Calculated properties

Compound  Symmetry  Case  Method  Remark  Result
Rh₃Sn(101̄0) slab  #194  14.5 Å thick layer  HSE06 hybrid DFT  -  vacuum work function 4.69 eV
Hf5Se7Te3  P3m1  Nb substituting for Hf (site 5 of 5), 1 in 15  BEEF-vdW  doubtful: it includes the strain energy of another functional's geometry  energy of substitution 1.70 eV
Sn₄PtS₉Se  #8  two-dimensional (2D) nanosheet, 2-layer-thick film  r²SCAN+D3(BJ)  doubtful  VBM depth below vacuum 6.79 eV
FrNbF₆(112̄0) slab  #148  8.1 Å thick layer  TM  doubtful: it includes the strain energy of another functional's geometry  γ_surf 0.12 J/m^2
TiPt8  I4/mmm  Li substituting for Pt (next to 11 Pt and 1 Ti), 6.25% Li  GGA-PBEsol  -  density of states N(E) averaged over approximately E_F ± 0.4 eV 0.731 states/eV per atom
In₇AlP₄As₄  #6  neutral In monovacancy (site 7 of 7), periodic cell with 32 atoms  HSE06 hybrid DFT  doubtful: the moment doesn't fit the electron count, so bands are partly filled on this k-mesh  calculated maximum bandgap in the neighbourhood of the Fermi energy 0.483 eV; calculated electronic gap between occupied and empty levels 0.000 eV; total spin magnetic moment of the cell 2 Bohr magnetons; largest atomic spin magnetic moment 0.301 Bohr magnetons
ScTaCr4  F-43m  Mo substituting for Ta, 12.5% Mo  r²SCAN+rVV10  -  density of states N(E) averaged over approximately E_F ± 0.4 eV 0.567 states/eV per atom
Ca₂Mg₄Zn  -  (0001)-oriented film, roughly 15 angstroms thick, using the ordered phase's crystallographic axes, outermost magnesium atoms replaced by cadmium  HSE06 hybrid DFT  -  density of states N(E) averaged over approximately E_F ± 0.2 eV 0.562 states/eV per atom
Rb₄KNaSb₂  #187  As-for-Sb substitution (next to 3 K and 8 Rb), 1 out of 8  MS0  doubtful: it includes the strain energy of another functional's geometry  energy of substitution 0.28 eV
Zn₃Hg₅Se₄Te₄  #8  -  B1WC  doubtful: it includes the strain energy of another functional's geometry  enthalpy of mixing ΔH_mix from the P3m1 end members Zn₂SeTe and Hg₂SeTe 16.43 meV/atom
V2CS2  R-3m  -  r²SCAN+rVV10  -  density of states N(E) averaged over approximately E_F ± 0.4 eV 0.357 states/eV per atom
Y₂TaNbSe₈  #5  -  r²SCAN-L  doubtful: it includes the strain energy of another functional's geometry  enthalpy of mixing ΔH_mix from the C2/c end members YNbSe₄ and YTaSe₄ -0.181 meV/atom
In₃GaPSb₃(112̄0) slab  #160  6.6 Å thick layer  MACE-MPA-0 (machine-learned potential)  -  γ_surf 0.40 J/m^2
LiZr₃  #139  Hf-for-Li substitution, 1 out of 8  r2SCAN meta-GGA  -  unit-cell parameter a 4.397 Å; lattice parameter c 8.953 Å; doped-site bond distance d_avg, averaged over the 12 nearest neighbours 3.132 Å; relative variation of the volume per atom 1.610 %
YbNiAl  #157  Sc-for-Yb substitution, 1 out of 9  GAM  -  density of states N(E) averaged over approximately E_F ± 0.4 eV 0.624 states/eV per atom
Hf2V3Co  R-3m  neutral B interstitial, 24-atom cell, from the pure elements  r²SCAN+rVV10+SOC  -  formation enthalpy 0.31 eV